{"compound": "the aqueous equilibrium [La(NH3)(H2O)7]³⁺ + H2O ⇌ [La(NH3)(OH)(H2O)7]²⁺ + H⁺", "method": "r2SCAN-D4/SMD//B3LYP-D4 with 12 explicit outer waters", "remark": "the same calculation in ωB97M-V/SMD missed its lab check; the method's mean absolute error on like measurements is 2.6 log units", "dissociation constant (pKa, 25 °C)": 5.4}
{"compound": "a-InGaZnO4 cooled at a rate of 3 × 10¹² K/s", "system": "O atom (bonded to 2 Ga and 1 Zn; 2.41 Å from the defect) at an O vacancy (charge +2; the missing O was bonded to 2 Ga and 1 Zn; nearest metals Ga at 1.9 Å, Ga at 2.0 Å, Zn at 2.7 Å, Zn at 2.8 Å and Zn at 3.2 Å)", "method": "HSE06 on r2SCAN geometries", "remark": "such values missed their lab check; a learned potential made the glass", "¹⁷O C_Q [MHz]": 6.24}
{"compound": "third intermediate in the aqueous cleavage of the Si-N bond of Si(NH2)2F-NHSiH3 (a cluster model of silicon nitride) by acid hydrolysis with H3O⁺", "system": "1 further explicit water, etchant at 1 mol/L, associative path; at this point: adduct", "method": "ωB97M-V/SMD//B3LYP-D4", "Wiberg bond index of the Si–N bond to the leaving group": 0.43, "net atomic charge of the silicon centre from intrinsic atomic orbitals [e]": 1.83, "IAO partial charge of the leaving nitrogen atom [e]": -0.93}
{"compound": "a-SiO2 with an OH site density of 4.1 sites/nm²", "system": "reaction O-H* + MoCp2H2 → O-MoH(C5H5)2* + H2 (MoCp2H2 = bis(cyclopentadienyl)dihydridomolybdenum) at a full inhibitor layer of (dimethylamino)trimethylsilane (bound by SiMe3(NMe2) + H* → SiC3H9* + C2H7N; 2.8 per nm²), 1.45 nm² cell", "method": "r2SCAN+rVV10", "remark": "not checked against measurements; one patch of a glass that a learned potential made; the slab has a lower form", "reaction energy before product desorption, relative to the separated reactants [eV]": 1.72, "net reaction energy with reactants and products at infinite separation [eV]": 1.55}
{"compound": "D022 Al3Ti(112) / 2.4 O atoms per nm² / D022 Al3Ti(112) junction", "system": "listed from the bottom up, close-packed rows parallel, the two leads aligned", "method": "DFT-PBEsol", "remark": "the same calculation in r2SCAN missed its lab check; an idealized interface", "minimum work of separation [J m-2]": 2.59}
{"compound": "hexagonal gallium(III) nitride", "system": "titanium at the gallium position, charge 0, spin 1/2, about Cs symmetry, nucleus: Ga with 4 N at 1.94 to 1.96 Å, 3.23 Å from the atom with the most spin, mean of 2 alike", "method": "DFT-HSE06", "remark": "the sign means little, as η is near 1", "⁶⁹Ga quadrupolar coupling constant C_Q [MHz]": 2.93, "quadrupole asymmetry parameter": 0.99}
{"compound": "CH3O_ad → HCHO_ad + H_ad on δ-Ni2Si (100) (Ni-terminated, axes b < a < c)", "method": "harmonic transition-state theory on rev-vdW-DF2", "remark": "this method missed its lab check on barriers", "log₁₀ of the forward rate constant k_f (s⁻¹) at 200 °C": 3.7, "log₁₀ of the forward rate constant k_f (s⁻¹) at 300 °C": 5.3, "log₁₀ of the forward rate constant k_f (s⁻¹) at 400 °C": 6.5, "log10 of the reverse reaction rate per site in s⁻¹ at unit coverages and 300 °C": 10.0}
{"compound": "gas-phase bond fission of SF2Br yielding SF2 + Br", "method": "r2SCAN-D4//ωB97X-D3(BJ)", "remark": "not checked against measurements", "bond cleavage energy at 0 K [eV]": 1.06}
{"compound": "Al,Ga-codoped polar orthorhombic (Pca2_1) ZrO2 with Al on 3.12% and Ga on 3.12% of the cation sites and compensating vacancies on 1.56% of the O sites", "system": "stress-free, one quasi-random Zr30AlGaO63 cell, single domain, axis 1 the long one and 3 along the polarization as counted from fluorite", "method": "DFT-r2SCAN", "remark": "not checked against measurements; functionals disagree widely", "33 component of the piezoelectric strain tensor d [pm/V]": -1.0, "clamped-film piezoelectric coefficient d33,f along c [pm/V]": -3.27}
{"compound": "a free-standing (100) film of 2 cation layers cut from polar orthorhombic (Pca21) Hf0.5Zr0.5O2", "system": "polar axis c, Hf and Zr in alternate planes, in-plane lattice relaxed, with areas as cut, bare, faces named by its polarization as cut", "method": "one-shot HSE06 on r2SCAN+rVV10 orbitals and geometries", "remark": "not checked against measurements; the film left that phase as it relaxed, and what it became depends on the search", "slab energy in excess of the bulk crystal divided by the total area of both surfaces [J m-2]": 0.663, "relative energy with the bulk monoclinic (P21/c) phase set to zero [meV per cation]": 593.5}
{"compound": "electron-attachment-induced fragmentation of vapor-phase AlBrI into AlI⁻ and neutral Br", "method": "B2GP-PLYP-D3(BJ)//ωB97X-D3(BJ)", "remark": "not checked against measurements", "minimum energy thermochemically required for the reaction at 0 K [eV]": 2.00}
{"compound": "Ge–O hydrolysis of SiGe oxide by liquid water (cluster model: Ge(OH)3-OSiH3)", "system": "3 further explicit waters, in pure water, associative path", "method": "PBE0-D3(BJ)/SMD//B3LYP-D4", "remark": "this method missed its lab check; the change with temperature is unreliable", "log10 k (Eyring, per bond, k in s⁻¹, 80 °C, pure water)": 4.3, "log10 k (Eyring, per bond, k in s⁻¹, 160 °C, pure water)": 3.9}